DFT results

[r2SCAN+rVV10] C₁₅Bi₂O₁₅W₃ in P-1, at a pressure of 0.5 GPa: calculated band gap = 2.23 eV